{"compound": "zinc blende Ge0.5Si0.5", "system": "gold incorporated on the silicon sublattice, ordered host, 1×10²⁰ defects per cm³ in charge state +1, at 300 K, within the RTA, excluding free-carrier scattering", "method": "r2SCAN + T-matrix and Boltzmann transport", "remark": "this method missed its lab check on dopants that give free carriers; rough, as its electronic state depends on the k-points; the real, disordered material conducts heat much less well; sensitive to a small gap between the defect's levels", "phonon frequency (below which 50% of the heat is carried) [THz]": 3.1, "phonon mean free path (below which 50% of the heat is carried) [nm]": 30}
{"compound": "zinc blende boron nitride", "system": "lanthanum incorporated on the boron sublattice, defects of charge +2 at 1×10²⁰ cm⁻³, 300 K, single-mode relaxation time approximation, no scattering by free electrons or holes", "method": "PBEsol (partly with r2SCAN force constants) + T-matrix and Boltzmann transport", "remark": "the same calculation in r2SCAN missed its lab check on dopants that give free carriers; the defect's scattering is probably a little low; from a small supercell, whose images affect the defect strongly", "phonon frequency (below which 50% of the heat is carried) [THz]": 12, "phonon mean free path (below which 50% of the heat is carried) [nm]": 80}